DFT results

Rh adatom on bare GaAs(110); PBEsol (remark: the same calculation in r2SCAN+rVV10 missed its lab check on barriers; it lies within the top layers, so is no ordinary adatom; the saddle lies beneath the surface); adatom migration barrier for hopping in the second most favorable direction: 1.086 eV
H adatom on bare InAs(110); HSE06//r2SCAN+rVV10 (remark: the same calculation in r2SCAN+rVV10 missed its lab check on barriers; the program warned about an electronic state); adatom migration barrier for hopping in the second most favorable direction: 1.304 eV
Ir adatom on bare InP(110); r2SCAN+rVV10 (remark: this method missed its lab check on barriers; the adatom is metastable, as it's lower once it enters or rearranges the surface; it may sink or react before it hops; it lies within the top layers, so is no ordinary adatom); adatom migration barrier for hopping in the second most favorable direction: 0.941 eV
one Sb atom adsorbed on clean p(2×2)-reconstructed Si(100) with asymmetric dimers; PBEsol (remark: the same calculation in r2SCAN+rVV10 missed its lab check on barriers; the search for paths was incomplete; the adatom is metastable, as it's lower once it enters or rearranges the surface; probably depends on the cell's size); adatom migration barrier for hopping in the second most favorable direction: 0.946 eV